First-principles data

r2SCAN+rVV10 run on hexagonal Ba2Zn2Bi2O (P6_3/mmc), V_Zn[0], zinc-rich environment finished: unrelaxed formation energy E_f = 1.63 eV
r²SCAN run on Ba4Ir6O19 (I23), neutral O vacancy, site 2a at 0 0 0, O-rich finished: unrelaxed formation energy E_f = 3.27 eV, change in net magnetic moment = 0.0 Bohr magnetons
r2SCAN+rVV10 run on beta-GaSe, V_Ga[0], gallium-rich environment finished: unrelaxed formation energy E_f = 3.72 eV
r²SCAN run on GdY7O12 (I212121), neutral Gd vacancy, Gd-rich finished: unrelaxed formation energy E_f = 15.20 eV, change in net magnetic moment = -8 Bohr magnetons
r²SCAN run on orthorhombic KTm2Cu3Se5 (Cmcm), V_Se[0], Se-rich chemical potential, lattice site 4c, frac. coords. [0, 0.75, 0.25] finished: unrelaxed formation energy E_f = 4.18 eV, change in total magnetic moment excluding 4f moments = 0.0 Bohr magnetons
r²SCAN run on triclinic Ba2Zn2B6O13 (P-1), V_O[0], under O-rich conditions, 2i site with fractional coordinates 0.47, 0.87, 0.42 finished: unrelaxed formation energy E_f = 6.26 eV, change in net magnetic moment = 0.0 Bohr magnetons
r²SCAN run on orthorhombic Lu2TiO5 (Pnma), V_Lu[0], Lu-rich chemical potential, lattice site 4c, frac. coords. [0.14, 0.25, 0.56] finished: unrelaxed formation energy E_f = 15.47 eV, change in net magnetic moment = 1 Bohr magnetons
r²SCAN run on BaNi2Si2 (Cmcm), neutral Ba vacancy, Ba-rich finished: unrelaxed formation energy E_f = 3.73 eV, change in net magnetic moment = 0.0 Bohr magnetons